Formula	Symmetry	Case	Method	Remark	Result
gaseous NbOCl2	-	name: dichlorooxoniobium	B2GP-PLYP-D3(BJ)//ωB97X-D3(BJ)	not checked against measurements	vertical IE 8.89 eV; IE_ad 8.54 eV; vertical electron affinity EA_v 1.72 eV
clean Ge(001)-2×1, strained by −1.5% in its plane	-	reaction PH3(g) → PH2* + H* (dissociative adsorption) at the two atoms of one dimer (bare Ge and bare Ge), 2.48 nm² cell	r2SCAN+rVV10	not checked against measurements	adsorption energy before reaction (negative if bound) -1.05 eV; reaction energy ΔE, separated reactants → product -1.56 eV
amorphous In2O3 (a-In2O3)	-	In atom (bonded to 4 O; to 5 O without the defect; 2.58 Å from the defect) at an O vacancy holding one H (charge +1; as H on metal; the missing O was bonded to 4 In; nearest metals In at 2.0 Å, In at 2.5 Å, In at 2.6 Å, In at 3.0 Å and In at 3.7 Å)	r2SCAN	such values missed their lab check, which had only other elements; a learned potential made the glass	C_Q (e²qQ/h) of ¹¹⁵In -306 MHz; η_Q 0.85
Pca2₁ ZrO2 with Gd on 3.12% and Nb on 3.12% of the cation sites	-	relaxed lattice parameters and positions (zero stress), one Zr30GdNbO64 SQS, no configurational averaging	r2SCAN+rVV10	-	crystal volume per cation-sublattice site 34.03 Å³; mean polar displacement of the anions from their fluorite sites 0.287 Å
amorphous SiO2 with 4.1 Si-CH3 per nm²	-	surface C atom (bonded to 3 H, and to C of the adsorbate; 1.1 Å above the adsorbate-free surface's top heavy atom) beside reacted HCOOH (turned into C2H5O2 (with CH3 from the slab, on Si)), coverage 0.69 per nm²	HSE06 ΔSCF on r2SCAN+rVV10 geometries	its lab check passed, but had no case like this; one small patch, and a learned potential made the glass; other products may be lower	C 1s XPS binding energy referred to the vacuum level of the surface before adsorption and calibrated to a single measured peak 290.34 eV
gaseous CuCl2⁺	-	singlet, rearranged, cation of: copper dichloride	ωB97X-D3(BJ)	-	zero-point energy 0.047 eV
AlN	P63mc, hexagonal	ordered alloy with Si substituting for 1 of 8 N atoms, wurtzite phase, neutral Al8N7Si cell with P3m1 symmetry, under uniaxial tensile stress in the [0001] direction	r2SCAN	run without spin, though a magnetic state lies lower at the highest stress	true axial stress σ_t under 1% tensile strain 3.01 GPa; true axial stress σ_t under 2.5% tensile strain 7.48 GPa; true axial stress σ_t under 5% tensile strain 14.5 GPa; true axial stress σ_t under 7.5% tensile strain 20.8 GPa; true axial stress σ_t under 8.8% tensile strain 23.2 GPa; true axial stress σ_t under 10% tensile strain 25.4 GPa
an isolated pair of neutral Sc and In atoms	-	lowest electronic state found, relative to the separate atoms	scalar-relativistic Hartree-Fock	not checked against measurements	E_int at R = 0.7 Å 589.1 eV; E_int at R = 0.8 Å 358.7 eV; E_int at R = 0.9 Å 230.5 eV; E_int at R = 1 Å 154.0 eV; E_int at R = 1.1 Å 105.4 eV; E_int at R = 1.2 Å 73.11 eV
gaseous Zr(NMe2)3	-	name: tris(dimethylamido)zirconium	binary-encounter-Bethe (BEB) theory on Hartree-Fock orbitals with an ωB97M-V threshold	not checked against measurements; Hartree-Fock's electronic state may differ from DFT's	maximum of the total ionization cross section σ_ion(E) for electron collisions 28.4 Å²; incident electron energy at maximum ionization cross section 74 eV
originally adsorbate-free diamond(100) with rows of non-buckled dimers in 2×1 order, with 7.9 F nm⁻² added by adsorption	-	reaction F(g) → F(surface), 1.01 nm^2 surface supercell	RPBE//r2SCAN+rVV10	r2SCAN+rVV10 missed its lab check on metals; r2SCAN+rVV10's magnetism here may be an artefact	mean ΔE_rxn from zero up to this coverage -4.46 eV
clean Pt(111) surface	-	reaction Hf(NMe2)4 → Hf(NMe2)3* + NMe2* (Hf(NMe2)4 = tetrakis(dimethylamido)hafnium) at a full inhibitor layer of trimethoxy(propyl)silane (bound by Si(nPr)(OMe)3 → SiC6H15O3* + ½ H2; 1.8 per nm²), 1.67 nm² supercell, gas pressure 10 Pa	transition-state theory on optB88-vdW//r2SCAN+rVV10	not checked against measurements; an unconfirmed saddle; the product can fall back, so it assumes a further step that takes 1 s; with estimated vibrations	lg(r_net / s⁻¹) per site, competing pathways excluded, T = 150 °C -11.3; lg(r_net / s⁻¹) per site, competing pathways excluded, T = 250 °C -12.6; lg(r_net / s⁻¹) per site, competing pathways excluded, T = 350 °C -13.5
otherwise H-terminated Si(001)-(2×1) with nonrebonded SB steps	-	reaction SiHCl3(g) → SiCl3* + H* (dissociative adsorption) at two neighbouring atoms of a step's edge (bare Si and bare Si), periodic surface cell, 4.73 nm²	r2SCAN+rVV10	-	ΔZPE_ads before reaction 0.01 eV; zero-point energy correction to the reaction energy from the separated reactants to the product 0.02 eV
decomposition of chemisorbed or physisorbed C2H5 to surface-bound CH3CH and H on Al/Rh-terminated RhAl(110)	-	-	harmonic transition-state theory on r2SCAN+rVV10//rev-vdW-DF2	the same calculation in rev-vdW-DF2 missed its lab check on barriers	log10(k_f/s⁻¹) at 200 °C 8.4; log10(k_f/s⁻¹) at 300 °C 9.1; log10(k_f/s⁻¹) at 400 °C 9.6; common logarithm of the rate constant of the back reaction in s⁻¹ per site, at 300 °C and unit coverages 8.7
amorphous InGaZnO4 of low density (4.75 g/cm³)	-	O atom (bonded to 1 In and 2 Ga; to 1 In, 2 Ga and 1 Zn without the defect; 2.89 Å from the defect) at an O vacancy (charge +2; the missing O was bonded to 2 Ga and 1 Zn; nearest metals Ga at 2.5 Å, Ga at 2.9 Å, Zn at 3.0 Å, Ga at 3.6 Å and In at 3.8 Å)	LAK on r2SCAN geometries	such values missed their lab check; a learned potential made the glass	¹⁷O NMR quadrupolar coupling parameter C_Q -3.57 MHz
dissociation of adsorbed CHC(C)NH2 into adsorbed CC(C)NH2 and H on Co(0001)	-	-	optB88-vdW//rev-vdW-DF2	not checked against measurements	reaction energy for separately adsorbed reactants and products 0.13 eV
pair of neutral Ar and Os atoms in vacuum	-	spin-polarized (unrestricted), lowest state found	scalar-relativistic r2SCAN	-	number of spin-up minus spin-down electrons with the atoms 0.7 Å apart 0.00; number of spin-up minus spin-down electrons with the atoms 0.8 Å apart 0.00; number of spin-up minus spin-down electrons with the atoms 0.9 Å apart 2; number of spin-up minus spin-down electrons with the atoms 1 Å apart 2; number of spin-up minus spin-down electrons with the atoms 1.1 Å apart 2; number of spin-up minus spin-down electrons with the atoms 1.2 Å apart 2
cleavage of the Mo(CO)–Cl bond in gas-phase MoCl(CO)	-	-	r2SCAN-D4//ωB97X-D3(BJ)	not checked against measurements	BDE at 0 K 4.80 eV
one Cl2 molecule on free-standing monolayer h-BN with a ten-atom hole (two fused rings) whose 8 rim atoms each carry one H	-	the relaxed defect's two sides differ, and one is called the upper	rev-vdW-DF2 on r2SCAN+rVV10 geometries	r2SCAN+rVV10 missed its lab check on the few such cases measured; bonds of the sheet break open; the molecule pulls one of the sheet's atoms from its place; HCl comes free of the sheet; one such state, which may not be the lowest	energy relative to the free gas (dissociated) -2.52 eV
gas-phase reaction Ta(NEtMe)5 + H2O → Ta(NEtMe)4(OH) + HNEtMe	-	-	ωB97M-V//PBE0-D3(BJ)	not checked against measurements	reaction enthalpy at 298 K -49.2 kJ mol⁻¹; free energy change ΔG for the reaction at 298 K, 1 bar -68 kJ mol⁻¹; free energy change ΔG for the reaction at 500 K, 1 bar -79 kJ mol⁻¹; free energy change ΔG for the reaction at 700 K, 1 bar -90 kJ mol⁻¹
splitting of the Si–Si linkage in SiH2(SiH3)-SiH3 (a molecular model of silicon) by the combined action of two HF in water	-	extra explicit H2O: 3, etchant: 1 mol/L, preassociated, pathway: direct, no adduct	r2SCAN-D4/SMD//B3LYP-D4	this method missed its lab check; the change with temperature is unreliable	log10 of the per-bond transition state theory rate in s⁻¹ at 80 °C with 1 M preformed etchant complex -6.2
formation of GeH2F(SiH3) and SiH4 from HF and GeH2(SiH3)2 in aqueous solution	-	1 M in pure H2O, no dissociation, no explicit solvent waters	PBE0-D3(BJ)/SMD//B3LYP-D4	checked against only a few measurements; the continuum hydrates HF too weakly	ΔG of reaction (25 °C) -17.0 kJ mol⁻¹
OH-terminated m-ZrO2(-111) (4.5 bridging OH nm⁻²)	-	surface Zr atom (bonded to 6 O; 1.3 Å below the adsorbate-free surface's top heavy atom) beside the adsorbed product of the step OH* + aniline → NHPh* + H2O, adsorbed at a surface density of 0.75 × 10¹⁴ per cm²	PBEsol ΔSCF on r2SCAN+rVV10 geometries	its lab check passed, but had no case like this; its calibration, in a metal, may not carry over; the product may have lower forms; less sure for a transition metal in a compound	Zr 3d5/2 XPS binding energy referred to the vacuum level of the surface before adsorption and calibrated to a single measured peak 186.14 eV
aqueous cleavage of the Si-O bond of SiF3-OSi(CH3)3 (a cluster model of a silylated oxide or low-k film) by F⁻	-	associative pathway, 3 additional explicit waters, etchant concentration 1 mol/L	ωB97M-V/SMD//B3LYP-D4	this method missed its lab check; no saddle was found, so a constrained structure stands in for it	relative electronic energy of TS1 (Si–F bond forming, separated reactants = 0) -27.9 kJ mol⁻¹
third transition state in the aqueous cleavage of the Si-N bond of Si(OH)3-NHSiH3 (a cluster model of silicon nitride) by water (helped by H2PO4⁻)	-	3 further explicit waters, etchant at 1 mol/L, associative path; at this point: Si-N breaks	B3LYP-D4/C-PCM	-	Si–N distance to the leaving group 2.442 Å; magnitude of the imaginary frequency ν‡ 188 cm^-1
[1-10](111) symmetrical tilt boundary in β-tin	-	-	r2SCAN	not checked against measurements; r2SCAN puts another bulk phase lower	ideal work of separation referenced to relaxed pristine surfaces 0.79 J/m²
antipolar o-ZrO2 (Pbca) with 3.12% Mg cation substitution compensated by 1.56% vacancies on the O sublattice	-	polar-phase (001) in-plane lattice, ε_∥ = +2%, this phase in its lowest-energy epitaxial orientation, single quasirandom Zr31MgO63 supercell	LDA	not checked against measurements	total energy relative to the ferroelectric orthorhombic (Pca2_1) film -21.2 meV per formula unit
polar Pca2₁ phase of Hf0.5Zr0.5O2 with 6.25 cat.% La and compensating vacancies on 1.56% of O sites	-	(001) film, ε_xx = ε_yy = +2%, single SQS cell (Hf15Zr15La2O63)	HSE06 on r2SCAN+rVV10 geometries	not checked against measurements	theoretical VBM–CBM gap (counting any defect levels) 4.93 eV
O vacancy occupied by a single H atom in amorphous In-Ga-Zn-O (In:Ga:Zn = 3:2:1)	-	site-averaged value	r2SCAN + transition-state theory	a learned potential made the glass; not checked against measurements; in r2SCAN it would probably ionise first at some sites	log10 of the jump rate in Hz at 100 °C, lowest-barrier H hop between metal neighbours, charge state +1 -8.3; log10 of the jump rate in Hz at 250 °C, lowest-barrier H hop between metal neighbours, charge state +1 -2.1; log10 of the jump rate in Hz at 400 °C, lowest-barrier H hop between metal neighbours, charge state +1 1.0
H-terminated GaN(0001) apart from the reaction site	-	reaction Mg(C5H5)2(g) + NH2* → NH(MgC5H5)* + C5H6(g) (exchange with a surface group; the two bonds swap partners) at a surface Ga atom, 3/4 ML H, with an H-terminated Ga neighbour, 1.05 nm² supercell	RPBE//r2SCAN+rVV10	not checked against measurements; the surface rearranged as it relaxed	barrier height with respect to an intermediate 1.76 eV; transition-state energy relative to the separated reactants 1.70 eV; reverse barrier relative to an intermediate state 0.86 eV
gas-phase dissociative electron attachment e⁻ + AlMe2(SiCl3) → AlMe2⁻ + SiCl3	-	-	r2SCAN-D4//ωB97X-D3(BJ)	not checked against measurements	thermochemical threshold E_th(0 K) 2.21 eV
gaseous MoCl2(OEt)⁺	-	triplet, cation of: dichloro(ethoxo)molybdenum	ωB97M-V//ωB97X-D3(BJ)	the singlet is spin-contaminated, so the true gap is probably about twice this	E_el(S = 0) − E_el(S = 1) 0.24 eV
aqueous-phase H3PO4 attack cleaving the Ti–N linkage of the Ti(OH)3-NH2 cluster representing an oxidized titanium nitride surface	-	3 additional explicit waters, etchant concentration 1 mol/L, via initial coordination of the entering group to the metal	ωB97M-V/C-PCM//B3LYP-D4	this method missed its lab check; the metal has fewer neighbors than in many solids, so may react far more easily than its film; the metal may hold too few waters; ωB97M-V's barriers on metals are below measured ones	free energy of activation ΔG_act (25 °C, max. rise from reactants or any prior minimum) 39.9 kJ mol⁻¹; common logarithm of the transition-state theory (TST) rate per bond per second in 1 molar etchant at 25 °C 5.8